DFT results

A complex of fluorine substituting for nitrogen and manganese substituting for gallium in wurtzite gallium mononitride (charge +2, spin 2, about Cs symmetry, nucleus: Ga with 4 N at 1.94 to 1.98 Å, 3.14 Å from the atom with the most spin, mean of 2 alike) was studied in hybrid DFT (HSE06) (remark: the isotropic part lacks core polarization), where its ⁶⁹Ga A-tensor eigenvalue of least magnitude equals 14.7 MHz, its middle principal value of A(⁶⁹Ga) by magnitude equals 15.1 MHz and its ⁶⁹Ga principal hyperfine coupling constant (largest in magnitude) equals 18.5 MHz.